First-principles data

At the r2SCAN meta-GGA level, Nb3W4Mo (P4/mmm) (-3% uniaxial strain along [110]) shows a strain averaged over the two transverse directions of 1.103 %. At the r2SCAN+D3(BJ) level, HfTaSnTe6 (P3m1) (uniaxial strain ∥ [11-20]: +3%) shows a strain averaged over the two transverse directions of -0.782 %. According to HSE06 hybrid DFT, delafossite AgAlO2 (R-3m) (-1.6% uniaxial strain along [1-100]) has a strain averaged over the two transverse directions of 0.302 %. According to r2SCAN meta-GGA, delafossite PdCoO2 (R-3m) (+2% uniaxial strain along [0001]) has a strain averaged over the two transverse directions of -0.538 %. According to DFT (PBEsol), wurtzite MgSe (P63mc) (-1.5% uniaxial strain along [1-100]) has a strain averaged over the two transverse directions of 0.551 %. At the r2SCAN meta-GGA level, Ag2CuAlSe4 (I-4) (uniaxial strain ∥ [001]: +2.4%) shows a strain averaged over the two transverse directions of -1.017 %. According to HSE06 hybrid DFT, Hg2Mg3SSe4 (R3m) (+1.6% uniaxial strain along [0001]) has a strain averaged over the two transverse directions of -0.433 %. According to r2SCAN meta-GGA, hexagonal Ni3Sn (uniaxial strain ∥ [11-20]: +2%) has a strain averaged over the two transverse directions of -0.592 %. At the HSE06 hybrid DFT level, InSiO3 (P-31m) (uniaxial strain ∥ [1-100]: -2%) shows a strain averaged over the two transverse directions of 0.614 %. According to DFT (PBEsol), MnFe6Co (P4/mmm) (uniaxial strain ∥ [001]: +0.75%) has a strain averaged over the two transverse directions of -0.270 %. According to r2SCAN meta-GGA, CdMoN2 (P63mc) (uniaxial strain ∥ [0001]: -0.5%) has a strain averaged over the two transverse directions of 0.072 %. At the r2SCAN meta-GGA level, BaMgAg2Al (I-4m2) (uniaxial strain ∥ [110]: +0.5%) shows a strain averaged over the two transverse directions of -0.198 %. At the DFT (PBEsol) level, CrFe5Al4 (P4/mmm) (uniaxial strain ∥ [001]: +0.75%) shows a strain averaged over the two transverse directions of -0.240 %. According to r2SCAN meta-GGA, TiZnAl (P63/mmc) (uniaxial strain ∥ [1-100]: -1%) has a strain averaged over the two transverse directions of 0.238 %. At the r2SCAN meta-GGA level, ZrNbSi2Bi2 (P4mm) (uniaxial strain ∥ [001]: -1.2%) shows a strain averaged over the two transverse directions of 0.338 %. At the r2SCAN+D3(BJ) level, NbMo2S3Se3 (P3m1) (uniaxial strain ∥ [1-100]: +1%) shows a strain averaged over the two transverse directions of -0.233 %. At the HSE06 hybrid DFT level, stannite Cu2ZnGeS4 (I-42m) (uniaxial strain ∥ [001]: +3%) shows a strain averaged over the two transverse directions of -1.206 %. According to r2SCAN meta-GGA, Y3RuSn3Ge2 (P-62m) (+0.75% uniaxial strain along [1-100]) has a strain averaged over the two transverse directions of -0.557 %. At the r2SCAN meta-GGA level, ZrIr2SiGe (I4mm) (uniaxial strain ∥ [001]: -3%) shows a strain averaged over the two transverse directions of 0.915 %. According to r2SCAN meta-GGA, TiTa7 (P4/mmm) (+2% uniaxial strain along [001]) has a strain averaged over the two transverse directions of -0.779 %. According to r2SCAN meta-GGA, TiNb3Co7Cu (R3m) (uniaxial strain ∥ [11-20]: -1.5%) has a strain averaged over the two transverse directions of 0.426 %. At the DFT (PBEsol) level, MnNi6Ga (P4/mmm) (uniaxial strain ∥ [001]: -0.8%) shows a strain averaged over the two transverse directions of 0.314 %. At the HSE06 hybrid DFT level, RbIBr2 (R-3m) (uniaxial strain ∥ [0001]: +2.4%) shows a strain averaged over the two transverse directions of -1.223 %. According to r2SCAN meta-GGA, Ru4Pd4Ni (I4/mmm) (+1% uniaxial strain along [001]) has a strain averaged over the two transverse directions of -0.349 %.